Crystal & Symmetry & Case & Theory & Remark & Result \\
\hline
spinel CdAl2O4 & Fd-3m & - & r²SCAN+U, scaled to measurement & - & E$_{em}$(Mn²⁺) from r²SCAN+U 2.47 eV \\
ScGeSbO$_{6}$ & #150 & - & r²SCAN & - & E$_{form}$ -2.28 eV atom⁻¹ \\
Os(0001) at +0.5% strain, 230 °C, 10000 Pa & - & - & RPBE & counted from water less hydrogen & ΔE(O*) -0.06 eV \\
SrLuPt2 & Pm-3m & - & r²SCAN & - & E$_{form}$ -1.07 eV atom⁻¹ \\
CsI$_{2}$Br & #62 & - & r²SCAN+rVV10 & - & crystallographic density D$_{x}$ 4.55 g/cm^3; ΔE vs. competing phases -16 meV per atom; cohesive energy (E$_{coh}$) 2.35 eV atom⁻¹ \\
Li$_{2}$Ni$_{2}$O$_{3}$ & #166 & - & r²SCAN & - & net magnetic moment μ 0.00 μ_B/atom \\
PbTaF$_{7}$ & #2 & - & HSE06 & - & calculated smallest direct gap 6.58 eV \\
Dy$_{3}$Y$_{2}$Pd$_{2}$Pb & #12 & - & r²SCAN & 4f moments left out; the magnetic order is undecided & maximum local magnetic moment 0.09 μB; spontaneous magnetization 0.03 T; magnitude of the spin polarization at the Fermi level 5 %; E(lowest non-FM order) − E(FM) 2 meV per magnetic atom \\
benitoite-type BaSi$_{4}$O$_{9}$ & - & - & r²SCAN & - & net magnetic moment μ 0.00 μ_B/atom \\
BaAgAs & #194 & (10$\bar{1}$1) facet & r²SCAN & - & surface energy 0.70 J/m2 \\
Y3GaPI & P3m1 & - & r²SCAN & - & E$_{form}$ -1.17 eV atom⁻¹ \\
Cs2Pt3Ge2Si2 & I222 & - & r²SCAN+rVV10 & - & net magnetic moment μ 0.00 μ_B/atom \\
BaGaGeH & #156 & (11$\bar{2}$0) facet & r²SCAN+rVV10 & - & IP 3.65 eV \\
ZrIn$_{2}$ & #141 & - & r²SCAN & - & net magnetic moment μ 0.00 μ_B/atom \\
AcCo$_{2}$As$_{2}$ & #139 & - & r²SCAN & the magnetic order is undecided & maximum local magnetic moment 1.00 μB; spontaneous magnetization 0.25 T; magnitude of the spin polarization at the Fermi level 14 %; E(lowest non-FM order) − E(FM) 2 meV per magnetic atom \\
La2O2(CN2) & Fmmm & - & r²SCAN, with faces that a learned potential relaxed and DFT didn't & - & E$_{form}$ of a 5 nm particle from MLFF-relaxed slabs not re-relaxed in DFT -2.160 eV atom⁻¹ \\
Ag$_{3}$Cd$_{2}$ & #164 & face: (0 0 1) & PET-OMat, on slabs that it relaxed and DFT didn't & - & Wulff-averaged surface energy from slabs optimized solely with a machine-learned force field 0.47 J/m2; fraction of the equilibrium crystal shape covered by its dominant {hkl} family, from slabs relaxed only with a machine-learning potential 45 %; flatness of the equilibrium crystal shape from slabs relaxed only with a machine-learned interatomic potential 1.27; equilibrium crystal shape (ECS) elongation from MLIP-only slab relaxations 1; sphericity Ψ of the Wulff construction from MLIP-relaxed slabs without DFT relaxation 0.89; percentage of {001} faces in the equilibrium morphology by area, from slabs optimized solely with a machine-learning force field 33 % \\
BaLa$_{2}$Se$_{4}$ & #122 & - & HSE06 & - & calculated smallest direct gap 2.62 eV \\
Pb2OS & C2/m & - & r²SCAN+rVV10 & - & calculated bandgap 0.19 eV \\
Pr2Pt4P3 & I-4m2 & (114) surface & RPBE & - & ΔE_H (RPBE) 0.03 eV; CH$_{3}$ adsorption energy using the revised PBE functional of Hammer, Hansen and Nørskov 0.64 eV; difference in adsorption energy (H minus CH$_{3}$) calculated with the RPBE functional -0.60 eV \\
H|Ge1Si1Ge3|H at −2.5% strain with 15×10¹² electrons per cm² & - & - & LDA (rigid bands) & - & Stark-effect gap shift ΔE$_{g}$ -113 meV \\
ScW$_{2}$ & #227 & - & GGA-PBEsol & - & crystallographic density D$_{x}$ 12.67 g/cm^3; N(E$_{F}$) 1.03 per eV per atom \\
Zr$_{12}$P$_{13}$Se$_{11}$ & #25 & - & r²SCAN & - & net magnetic moment μ 0.00 μ_B/atom \\
Pd$_{4}$Zn & #87 & - & r²SCAN & - & calculated bandgap 0.00 eV \\